We ran PBEsol on HSE06 geometries on a N_{i} center in diamond cubic Si (charge 0, spin 1/2, about Cs symmetry, nucleus: Si with 4 Si at 2.29 to 2.36 Å, 2.29 Å from the atom with the most spin, mean of 2 alike) (remark: the isotropic part lacks core polarization) and found that its isotropic ²⁹Si hyperfine coupling a is -12.9 MHz and its axial ²⁹Si hyperfine coupling b (A∥ = a + 2b) is -1.51 MHz.

When a Cr_{Si} center in beta-Si3N4 (charge -2, spin 2, about Cs symmetry, nucleus: Si with 4 N at 1.66 to 1.75 Å, 3.11 Å from the atom with the most spin, mean of 2 alike) is calculated with DFT-HSE06 (remark: the isotropic part lacks core polarization), the isotropic ²⁹Si hyperfine coupling a is -8.37 MHz and the axial ²⁹Si hyperfine coupling b (A∥ = a + 2b) is -0.63 MHz.